DFT results

Ga4Mg (No. 87); DFT-PBE; modulus of rigidity (G) 6 GPa; Young's modulus 17 GPa